First-principles data

When interstitial O in 4H-SiC [P63mc] (4H polytype, charge +1, spin 1/2, about Cs symmetry, nucleus: C with 4 Si at 1.87 to 1.90 Å, 3.01 Å from the atom with the most spin, mean of 2 alike) is calculated with r²SCAN on HSE06 geometries (remark: in a test radical the isotropic part was over 25% off the all-electron value), the isotropic ¹³C hyperfine coupling a is 17.1 MHz and the axial ¹³C hyperfine coupling b (A∥ = a + 2b) is 2.91 MHz.
We ran DD-PBE0 on HSE06 geometries on the $\mathrm{N_{C}}$-$\mathrm{H_{i}}$ complex in cubic diamond (C) (charge +1, spin 1/2, about C3v symmetry, nucleus: C with 1 H at 1.20 Å and 3 C at 1.48 Å, with the most spin) and found that its isotropic ¹³C hyperfine coupling a is 70.7 MHz, its axial ¹³C hyperfine coupling b (A∥ = a + 2b) is 63.8 MHz and its net spin on the atom (in its Voronoi cell) is 0.404 electrons.